First-principles data

Task: estimate the DFT (PBEsol) result for the band of the Si-O stretch of OH bonded to Si (2 modes per cell) at the reacting site after the step O-HfBr3* + NH3 → O-HfBr2(NH2)* + HBr (earlier: HfBr4 binds at O-H and loses Br as HBr) on hydroxylated α-cristobalite SiO<sub>2</sub>(101) (single silanols, 4.9 OH/nm²) (1.6 nm² supercell) (remark: not checked against measurements; another conformer than in r2SCAN+rVV10; the product may have lower forms).
Answer: surface-normal component of the infrared intensity per cell 32 km/mol

Q: What does r2SCAN+rVV10 give for the band of the O-C stretch of CH3 bonded to O (the lower in wavenumber of 2 such; one mode per cell) at the reacting site after the step Si-H* + Hf(OMe)4 → Si-Hf(OMe)3* + MeOH on (2×1)-reconstructed Si(100) surface with each dimer atom capped by a single H (1.2 nm² supercell) (remark: not checked against measurements; the product may have lower forms)?
A: The surface-normal component of the infrared intensity per cell is 1.4 km/mol.